Simulation summary

MgAgCu (space group Imma) | PET-MAD-S 1.6 (machine-learned potential) | frequency of the lowest Γ-point optical mode (negative values denote imaginary frequencies) 23.18 cm⁻¹